According to HSE06 ΔSCF on r²SCAN+rVV10 geometries, a Cl atom (bonded to Hf; Cl-Hf 2.33 Å) of intact adsorbed HfCl4 on wurtzite ZnO(10-10) bearing 11.9 F per nm² after fluorination (areal coverage of 0.75 per square nanometer) (remark: not checked against measurements; the surface is metastable, as it has a lower form; at best metastable, as a reacted form is lower; a bond of the surface opens) has a Cl 2p3/2 binding energy minus that of Cl bonded to Hf in gaseous HfCl₄ of -1.05 eV.

At the r²SCAN ΔSCF on r²SCAN+rVV10 geometries level, an N atom (bonded to 2 C and Zr; one of 2 alike) of intact adsorbed ZrCp(NMe2)3 on amorphous HfO₂ bearing 6.7 OH groups per square nanometer (areal coverage of 0.84 per square nanometer) (remark: not checked against measurements; one small patch, and a learned potential made the glass; a bond of the surface opens) shows a shift in N 1s binding energy from N bonded to 2 C and Zr in gas-phase ZrCp(NMe2)3 (mean over 3 atoms) of -0.83 eV, an initial-state part of the N 1s shift (relative to N bonded to 2 C and Zr in gaseous ZrCp(NMe2)3, a mean over 3 such atoms) of -0.01 eV and a final-state (screening) part of the N 1s shift (relative to N bonded to 2 C and Zr in gaseous ZrCp(NMe2)3, a mean over 3 such atoms) of -0.82 eV.

According to r²SCAN, the 14 O atoms (those within 4 Å of the defect) at an O vacancy holding one H (charge -1; as H on metal; the missing O was bonded to 2 In and 2 Zn; nearest metals Zn at 1.8 Å, Zn at 2.0 Å, In at 2.1 Å, In at 2.6 Å and Zn at 3.8 Å) in amorphous form of InGaZnO₄ (remark: not checked against measurements; a learned potential made the glass; it may ionize in a larger cell; metals trap two of the electrons, and in HSE06 such forms are almost never as stable as charge +1; without the cell's charged background, about 0.2 eV higher per unit of positive charge) has an average initial-state O 1s core-level binding energy shift relative to the same atoms in the defect-free structure of 0.02 eV.

At the ωB97M-V//r²SCAN+rVV10 level, the etch step (*Cl)(*PCl)GaCl2 → the surface without it + GaCl3(g) (GaCl3 leaving; once the site has reacted with 3 Cl2) on pristine GaP(110) surface (1.25 nm² surface cell) (remark: not checked against measurements) shows an E_rxn to the isolated products of 1.26 eV.

At the r²SCAN+rVV10 level, the etch step (*Ge)GeF3 + HF(g) → *GeH + GeF4(g) (HF breaking the last Ge-Ge back bond; once the site has reacted with 2 F2) on Ge(110):F (1 F per top Ge) (1.36 nm² surface cell) shows a vibrational zero-point correction to ΔE‡ with respect to the pre-reaction adsorption complex of -0.12 eV, a ΔZPE (separated reactants → TS) of -0.06 eV and a ZPE(adsorbed reactant state) − ZPE(separated reactants) of 0.06 eV.

At the r²SCAN+rVV10 level, the reaction O-H* + Si2Cl6 → O-Si(SiCl3)Cl2* + HCl (first ligand exchange; SiCl3 = trichlorosilyl) on dried amorphous SiO2, with strained, exposed Si and 1.4 free OH per nm² (1.45 nm² cell) (remark: this method missed its lab check on barriers; includes a rearrangement after desorption; may bind too strongly, as part of the slab is held; one patch of a glass that a learned potential made) shows an overall ΔE‡ including the desorption step (greatest rise from any state to any that follows it) of 0.88 eV.

According to HSE06 ΔSCF on r²SCAN+rVV10 geometries, a C atom (in C5H7O2; bonded to 3 H and C; one of 2 alike) of reacted acetylacetone (enol) (split into C5H7O2 (on Zr) and H (on O)) on bare monoclinic ZrO2(001) (coverage 0.93 per nm²) (remark: not checked against measurements; the surface is metastable, as it has a lower form; other products may be lower) has a C 1s binding energy shift referenced to gas-phase 2,4-pentanedione (C bonded to 3 H and C), mean over 2 such atoms of -0.23 eV.

At the r²SCAN level, the P_Si–Sc_Si complex in 4H-CSi (4H polytype, charge 0, on the Si site with 4 C at 1.88 to 1.89 Å, atom: Sc with 4 C at 2.10 to 2.14 Å, part of the defect) shows a net Bader charge on Sc in the ground state of 1.71 e.

According to HSE06//r²SCAN+rVV10, a Fe adatom on bare AlN(10-10) (remark: the same calculation in r2SCAN+rVV10 missed its lab check on barriers) has an activation energy for adatom hopping along the easiest direction of 0.418 eV and a hopping diffusion barrier along the second easiest direction of 1.436 eV.

According to r²SCAN+rVV10, a top Hf atom (originally bonded to 6 F; already out on the surface, 6.3 Å from its lattice site) carrying 2 Br (the surface has 2 F fewer) on fluorinated (-111)-oriented slab of monoclinic HfO₂ with 18.3 × 10¹⁴ fluorine atoms per cm² (on a reconstructed surface, cell area 1.31 nm²) (remark: the surface has many rebuilt forms, and lower ones may exist; the surface is metastable, as it has a lower form) has a q_Bader(Hf) of 2.62 e, a total Bader charge of the ligands of -1.16 e, an outward relaxation of the Hf atom of 0.00 Å, a shortest Hf–surface bond length of 2.18 Å and a number of bonds still linking the Hf atom to the surface of 3.

At the r²SCAN ΔSCF on r²SCAN+rVV10 geometries level, an O atom (bonded to C, and to 4 Mg of the surface) of intact adsorbed Mo(CO)6 on pristine MgO(100) (areal coverage of 0.71 per square nanometer) (remark: its lab check passed, but had no case like this; a bond of the surface opens) shows an EB(O 1s) (adsorbate-free surface E_vac = 0, calibrated to one experimental line) of 536.08 eV, a binding energy offset of the oxygen 1s photoemission peak from the substrate's own peak of 2.21 eV, an initial-state part of BE(O 1s) − BE(substrate O 1s) of 2.48 eV and a core-hole screening contribution to the O 1s BE shift relative to the substrate signal of -0.27 eV.

According to r²SCAN on HSE06 geometries, the Cd_Ga–Sn_Ga complex in wurtzite GaN in P6₃mc (charge +1, spin 1/2, about Cs symmetry, nucleus: Ga with 4 N at 1.93 to 1.95 Å, 1.95 Å from the atom with the most spin) has a ⁶⁹Ga quadrupolar coupling constant CQ of 11.4 MHz and a net unpaired spin inside the atomic Voronoi polyhedron of -0.004 electrons.

According to r²SCAN on HSE06 geometries, Ta_Ga in zinc-blende AsGa in F-43m (charge 0, spin 1, about Td symmetry, nucleus: Ga with 4 As at 2.45 Å, 8.03 Å from the atom with the most spin, mean of 12 alike) has a net unpaired spin inside the atomic Voronoi polyhedron of 0.002 electrons.

According to r²SCAN molecular dynamics, one impact of a neutral 50 eV Kr atom on bare Si(100), with buckled dimers (p(2×2)) (incident along the normal, on a line that passes 1.79 Å from Si at the top and 0.84 Å from Si 1.4 Å below the top, slab at 0 K) (remark: not checked against measurements; one trajectory, not a mean) has a kinetic energy of the scattered Kr of 1.39 eV, a retained energy fraction of reflected Kr of 2.8 %, an angle of reflection θr of Kr relative to the normal of 29 ° and an angle through which the reflected Kr projectile is deflected from its original direction of 151 °.

At the r²SCAN level, an O atom (bonded to 1 In and 2 Ga at 1.82 to 2.11 Å) (the lower in coupling of 2 such) in a-InGaO (In:Ga = 1:5) (undefected host, quenched structure no. 6) (remark: such values missed their lab check; a learned potential made the glass) shows a ¹⁷O C_Q of 4.64 MHz and a quadrupolar asymmetry parameter ηQ of 0.22.

At the rev-vdW-DF2//r²SCAN+rVV10 level, the removal of one surface atom as Pd(g) on initially clean Pd(111) after adsorption of 1.3 Br atoms per nm² (0.79 nm² surface cell) (remark: not checked against measurements; an upper bound; its electronic state is in doubt; r2SCAN+rVV10's magnetism here may be an artefact) shows a removal energy at the easiest site found, with any ligands taken from the surface of 4.89 eV.

According to RPBE//rev-vdW-DF2, the dissociation of adsorbed SiHN(CH₃)₂ into adsorbed N(CH₃)₂ and SiH on Ni/Si-terminated NiSi(010) (lattice parameters b < a < c) (remark: not checked against measurements) has a reaction energy with each species adsorbed separately of 0.16 eV.

According to RPBE, Al₂MgO₄ in Fd-3m (spinel, (111)[-1-12] shear, all other stress components relaxed) has a true shear stress at a shear strain of 1.4% of 0.97 GPa, a true shear stress at a shear strain of 3.5% of 2.50 GPa, a true shear stress at a shear strain of 7% of 5.17 GPa, a true shear stress at a shear strain of 10.5% of 7.90 GPa, a true shear stress at a shear strain of 14% of 10.5 GPa and a true shear stress at a shear strain of 17.5% of 13.0 GPa.

At the optB88-vdW//rev-vdW-DF2 level, scission of surface-bound CHCHCHCHCH into surface-bound CHCHCH and C₂H₂ on the Co/Si termination of CoSi₂(110) (remark: the same calculation in rev-vdW-DF2 missed its lab check) shows an ETS − EIS, with the adsorbed reactant as initial state of 0.95 eV.

According to r²SCAN, Tiᵢ in ordered Ga₀.₇₅Al₀.₂₅P in P-43m (alloy with ordered site occupancies) (remark: a lower state may be missing; the spin is unsure) has an unpaired electron count at charge +4 of 0.0, an unpaired electron count at charge +3 of 1, an unpaired electron count at charge +2 of 2, an unpaired electron count at charge +1 of 3, an unpaired electron count at charge 0 of 2 and an unpaired electron count at charge -1 of 1.

According to CCSD(T) with measured sublimation enthalpies, the reaction Mo(CH2CHCHCH2)3(g) + 2 (CH3)3CNH2(g) → Mo(s) + 2 CH3C(CH2)CH3(g) + 4 CH3CHCH2(g) + N2(g) has an enthalpy change of the reaction at 298 K of -0.70 eV.

According to HSE, C_Zn in zinc-blende SZn has a nearest-neighbor C-S distance (charge state -1) of 1.73 Å, an off-center displacement of C (charge state -1) of 1.67 Å, a nearest-neighbor C-S distance (charge state -2) of 1.79 Å and an off-center displacement of C (charge state -2) of 1.68 Å.

At the r²SCAN level, an O atom (bonded to 3 In; 2.76 Å from the defect) at interstitial H (charge -1; as H on metal; nearest metals Zn at 1.6 Å, In at 1.9 Å, In at 2.3 Å, Zn at 3.0 Å and Zn at 3.5 Å) in amorphous InGaZnO_x (In/Ga/Zn molar ratio 3/1/1) (remark: not checked against measurements; a learned potential made the glass; usually not the lowest form at this charge; without the cell's charged background, about 0.2 eV higher per unit of positive charge; with the core hole its sign may differ) shows a ΔEB(O 1s, initial state) with respect to the pristine-film O average of -0.50 eV and an initial-state oxygen 1s core-electron binding energy minus that of the same atom without the defect of -0.01 eV.

At the r²SCAN+rVV10 level, a surface Ga atom (bonded to 5 O; 1.7 Å below the adsorbate-free surface's top heavy atom) beside reacted B2H6 (split into B2H5 (on O) and H (on Ga)) on clean (010) surface of β-Ga₂O₃ (areal coverage of 0.73 per square nanometer) (remark: the surface is metastable, as it has a lower form; other products may be lower) shows a shortest Ga-O bond distance of 1.86 Å and a longest Ga–O bond length of 2.09 Å.

At the r²SCAN+rVV10//rev-vdW-DF2 level, the reaction Ir(EtCp)(chd)* → Ir(cyclo[CH2CHCHCHCHCH])(EtCp)* + H* on Ir(100) (chd: 1,3-cyclohexadiene) (remark: the same calculation in rev-vdW-DF2 missed its lab check; an adsorbed state has a lower form, perhaps behind a barrier) shows an ETS − EIS, with the adsorbed reactant as initial state of 0.69 eV.

At the PBEsol on r²SCAN geometries level, an extra Ca atom in PSG with P:Si = 1:8 (ensemble mean over amorphous models, lowest-energy site in each) (remark: not checked against measurements; the glass is a bond-switching model) shows a (2+/0) thermodynamic transition level above the valence band edge of 2.39 eV.

At the RPBE//rev-vdW-DF2 level, AlCpCl adsorbed on Al/Ru-terminated RuAl(110) (remark: the same calculation in rev-vdW-DF2 missed its lab check; an adsorbate's ring lies on the surface, and has nearly left its metal; some starts fell apart, so it may be short-lived) shows an E_form using solid Al and CH₄, HCl and H₂ gases as references of 4.09 eV.

At the CCSD(T) with measured sublimation enthalpies and rev-vdW-DF2's formation energy of the solid level, the reaction Sc(Me-amd)Cp2(g) + 4 [Al(CH3)2Cl]2(g) → Al3Sc(s) + AlCp(g) + 4 Al(CH3)Cl2(g) + 19/2 C2H4(g) + 2 HCN(g) + 5 H2(g) (Me-amd: N,N'-dimethylacetamidinate) shows an enthalpy change of the reaction at 298 K of 17.99 eV.

According to HSE06 on r²SCAN geometries, a Ga atom (with a share of the trapped electrons; neighbours O at 1.86, 1.89 and 1.94 Å; nearest metal Ga at 2.48 Å; 1.39 Å from the defect) at an O vacancy with one H 2.1 Å away (charge -1; as H on metal; the missing O was bonded to 2 Ga and 1 Zn; the metals nearest to the vacant site are Ga at 1.4 Å, Ga at 1.4 Å, Zn at 2.1 Å, In at 3.1 Å and Zn at 3.1 Å) in amorphous In-Ga-Zn oxide (In:Ga:Zn = 1:1:2) (remark: such values missed their lab check; a learned potential made the glass; metals trap two of the electrons, and in HSE06 such forms are almost never as stable as charge +1) has a ⁷¹Ga C_Q of -21.1 MHz and a quadrupolar asymmetry parameter ηQ of 0.28.

At the HSE level, H-decorated B_Si near the interface of SiO₂ on Si(001), interface model 3 (1.8 Å deep in Si, measured from interface 1) (remark: one site in one model; the passivant doesn't stay bonded at the defect; its depth differs with its charge) shows a total spin magnetization in charge state 0 of 0.00 μB.

At the r²SCAN+rVV10 level, one N2 molecule in amorphous Ta3N5 (at one cell's lowest site, centred 2.44 Å from the nearest atom of the undisturbed glass, closest contact N to Ta 2.23 Å, at rest) (remark: a learned potential made the glass; bonds of the glass change; for the intact gas, which may also react with the glass) shows an ω_harm of the guest (highest mode, fixed host) of 2340 1/cm, a 2nd highest guest harmonic frequency in the frozen-host approximation of 390 1/cm, a 3rd highest harmonic normal-mode frequency of the gas species with the glass network fixed of 330 1/cm, a 4th highest harmonic frequency of the guest (host atoms fixed) of 280 1/cm, a 5th highest harmonic frequency of the guest (host atoms fixed) of 260 1/cm and a 6th highest harmonic frequency of the guest (host atoms fixed) of 190 1/cm.

At the PBEsol ΔSCF on r²SCAN+rVV10 geometries level, a surface Pt atom (bonded to H and 9 Pt; 0.1 Å above the adsorbate-free surface's top heavy atom) beside reacted SiH2I2 (split into SiH (on Pt), H (on Pt) and 2 × I (on Pt)) on adsorbate-free Pt(111) (areal coverage of 0.94 per square nanometer) (remark: its lab check passed, but had no case like this; other products may be lower) shows a Pt 4f7/2 core-level binding energy (CLBE, Fermi-level reference, aligned to one measured peak) of 70.95 eV and a binding energy offset of the platinum 4f7/2 photoemission peak from the substrate's own peak of -0.11 eV.